First-principles data

With PBEsol with the coupling to phonons, we obtain for Be1 Ca1 Si1 (space group P6$_3$/mmc) an electronic heat capacity coefficient γ$_{el}$ of 2.51 mJ/(mol K²). With PBEsol with the coupling to phonons, we obtain for RhCuZn2 (space group I4/mmm) an electronic heat capacity coefficient γ$_{el}$ of 3.03 mJ/(mol K²). With PBEsol with the coupling to phonons, we obtain for Cd1 Lu1 Pd1 (space group P$\bar{6}$2m) an electronic heat capacity coefficient γ$_{el}$ of 8.33 mJ/(mol K²). With PBEsol with the coupling to phonons, we obtain for Ag1 Ga1 (space group R$\bar{3}$m) an electronic heat capacity coefficient γ$_{el}$ of 2.71 mJ/(mol K²). Calculations on Ba1 Mg2 Pd1 Pt1 (space group I4mm) with PBEsol with the coupling to phonons yield an electronic heat capacity coefficient γ$_{el}$ of 5.61 mJ/(mol K²). Calculations on Cu2 Ti1 Zn1 (space group Fm$\bar{3}$m) with PBEsol with the coupling to phonons yield an electronic heat capacity coefficient γ$_{el}$ of 4.69 mJ/(mol K²). With PBEsol with the coupling to phonons, we obtain for Ni6GaTe2 (space group I4mm) an electronic heat capacity coefficient γ$_{el}$ of 13.11 mJ/(mol K²). With PBEsol with the coupling to phonons, we obtain for Zr2TiAlH (space group P4/mmm) an electronic heat capacity coefficient γ$_{el}$ of 15.36 mJ/(mol K²). Calculations on Li5Zn4 (space group P-3m1) with PBEsol with the coupling to phonons yield an electronic heat capacity coefficient γ$_{el}$ of 9.74 mJ/(mol K²). Calculations on Au4 La1 Sr1 (space group Imm2) with PBEsol with the coupling to phonons yield an electronic heat capacity coefficient γ$_{el}$ of 12.81 mJ/(mol K²). With PBEsol with the coupling to phonons, we obtain for ScPd3H (space group Pm-3m) an electronic heat capacity coefficient γ$_{el}$ of 1.01 mJ/(mol K²). Calculations on Ra1 Sb1 Sr1 (space group I4/mmm) with PBEsol with the coupling to phonons yield an electronic heat capacity coefficient γ$_{el}$ of 3.83 mJ/(mol K²). Calculations on H1 La1 Rh1 Si1 (space group P4/nmm) with PBEsol with the coupling to phonons yield an electronic heat capacity coefficient γ$_{el}$ of 5.77 mJ/(mol K²). With PBEsol with the coupling to phonons, we obtain for copper ditelluride (CuTe$_2$) (space group Pnnm) an electronic heat capacity coefficient γ$_{el}$ of 5.94 mJ/(mol K²). Calculations on TiMo2 (space group I4/mmm) with PBEsol with the coupling to phonons yield an electronic heat capacity coefficient γ$_{el}$ of 6.41 mJ/(mol K²). With PBEsol with the coupling to phonons, we obtain for Ti2MoPdCd (space group I4mm) an electronic heat capacity coefficient γ$_{el}$ of 7.75 mJ/(mol K²).